Computed values

RPBE//rev-vdW-DF2 run on conversion of adsorbed NH3 and adsorbed chlorine into adsorbed NH2 and adsorbed HCl on Si/Ti-terminated Ti5Si3(0001) (remark: the program warned about an electronic state) finished: E_TS − E_IS, with the reactants adsorbed separately as the initial state = 2.41 eV
r²SCAN+rVV10//rev-vdW-DF2 run on reaction BH3* + Cl* → BH2* + HCl* on the W(110) surface (remark: the same calculation in rev-vdW-DF2 missed its lab check) finished: E_TS − E_IS, with the reactants adsorbed separately as the initial state = 2.47 eV
r²SCAN+rVV10//rev-vdW-DF2 run on reaction Rh(EtCp)(chd)* + H* → Rh(chd)* + EtCpH* on Rh(100), EtCpH: 1-ethylcyclopentadiene, chd: 1,3-cyclohexadiene (remark: the same calculation in rev-vdW-DF2 missed its lab check; the path may rise further; only an estimate, as no saddle converged) finished: E_TS − E_IS, with the reactants adsorbed separately as the initial state = 0.23 eV
rev-vdW-DF2 run on reaction Ir(EtCp)(cod)* + O* → Ir(cyclo[CCH2CH2CHCHCH2CH2CH])(EtCp)* + OH* on Ir(211) precovered with 7.7 O per nm², 1.82 nm² cell, cod: 1,5-cyclooctadiene (remark: this method missed its lab check on clean surfaces' barriers) finished: E_TS − E_IS, with the reactants adsorbed separately as the initial state = 1.47 eV
r²SCAN+rVV10//rev-vdW-DF2 run on step AlH(CH3)2Cl* + Cu* -> Al(CH3)2Cl* + CuH* over Al/Cu-terminated η2-CuAl(001), axes b < c < a (remark: the same calculation in rev-vdW-DF2 missed its lab check; the saddle is only one stage's, and another may be higher; DFT didn't follow the whole path) finished: E_TS − E_IS, with the reactants adsorbed separately as the initial state = 0.23 eV
r²SCAN+rVV10//rev-vdW-DF2 run on reaction Ru(acac)2(CO)2* + H* → Ru(acac)(CO)2* + Hacac* on Ru(0001) precovered with 7.5 H per nm², 1.59 nm² cell, Hacac: acetylacetone (enol), acac: acetylacetonate (remark: the same calculation in rev-vdW-DF2 missed its lab check on clean surfaces' barriers; only an estimate, as no saddle converged) finished: E_TS − E_IS, with the reactants adsorbed separately as the initial state = 1.63 eV
rev-vdW-DF2 run on reaction Ti(CH3)Cl3* + Si* → Ti(CH3)Cl2* + SiCl* on Si-terminated C54-TiSi2(111) precovered with 8.8 Si per nm², 1.36 nm² cell (remark: this method missed its lab check on clean surfaces' barriers; the barrier may be too low, as DFT didn't follow the whole path; DFT didn't follow the whole path) finished: E_TS − E_IS, with the reactants adsorbed separately as the initial state = 0.31 eV
rev-vdW-DF2 run on conversion of adsorbed Hf(NH2)Br3 and adsorbed hydrogen into adsorbed Hf(NH2)Br2 and adsorbed HBr on Hf/N-terminated HfN(100) (remark: this method missed its lab check; a lower path, on which other bonds change too, may exist; freeing the products takes more than this barrier; a reactant or product has no intact minimum) finished: E_TS − E_IS, with the reactants adsorbed separately as the initial state = 3.20 eV
optB88-vdW//rev-vdW-DF2 run on the reaction Mo((CH3)3CN)2(N(CH3)2)2* + H* → Mo((CH3)3CN)2(N(CH3)2)* + HN(CH3)2* on Si-terminated hexagonal MoSi2(10-11) (remark: the same calculation in rev-vdW-DF2 missed its lab check; a much lower path may exist; only an estimate, as no saddle converged) finished: E_TS − E_IS, with the reactants adsorbed separately as the initial state = 1.72 eV
r²SCAN+rVV10//rev-vdW-DF2 run on reaction ZrCpCl3* + Al(CH3)3* → Al(CH3)3Cl* + ZrCpCl2* on Al-terminated D023-ZrAl3(110) (remark: the same calculation in rev-vdW-DF2 missed its lab check; only an estimate, as no saddle converged) finished: E_TS − E_IS, with the reactants adsorbed separately as the initial state = 0.75 eV
rev-vdW-DF2 run on reaction ZrBr4* + Si* → ZrBr3* + SiBr* on Si-terminated ZrSi2(021) (axes c < a < b) (remark: this method missed its lab check; the saddle has no imaginary mode on a rigid slab) finished: E_TS − E_IS, with the reactants adsorbed separately as the initial state = 0.31 eV
RPBE//rev-vdW-DF2 run on reaction NiHCl* + H* → NiCl* + H2* on the Ni(111) surface finished: E_TS − E_IS, with the reactants adsorbed separately as the initial state = 1.04 eV
rev-vdW-DF2 run on reaction H2* + I* → HI* + H* on Al-terminated θ-CuAl2(001) precovered with 6.8 I per nm², 1.46 nm² cell (remark: this method missed its lab check on clean surfaces' barriers; the surface itself rearranges; the path may rise further; only an estimate, as no saddle converged) finished: E_TS − E_IS, with the reactants adsorbed separately as the initial state = 0.61 eV, E_a,rev (from separately adsorbed products) = 0.50 eV
rev-vdW-DF2 run on reaction TaCl5* + Si* → TaCl4* + SiCl* on Si-terminated TaSi2(10-12) precovered with 11.8 Si per nm², 1.53 nm² cell (remark: this method missed its lab check on clean surfaces' barriers; a ligand has nearly left the adsorbed molecule; the surface itself rearranges) finished: E_TS − E_IS, with the reactants adsorbed separately as the initial state = 0.67 eV
RPBE//rev-vdW-DF2 run on Al(CH3CH(CH2)CH3)* + H* = Al* + CH3CH(CH3)CH3* on Al-terminated Ni2Al3(10-11) finished: E_TS − E_IS, with the reactants adsorbed separately as the initial state = 1.86 eV
optB88-vdW//rev-vdW-DF2 run on the reaction Si2H6* + Br* → SiH3SiH2* + HBr* on Si-terminated Mo3Si(110) precovered with 7.4 Br per nm², 1.35 nm² cell (remark: the same calculation in rev-vdW-DF2 missed its lab check on clean surfaces' barriers; the layer rearranges into a higher form than its reference, and a lower one may exist; the barrier may be too low, as DFT didn't follow the whole path) finished: E_TS − E_IS, with the reactants adsorbed separately as the initial state = 1.45 eV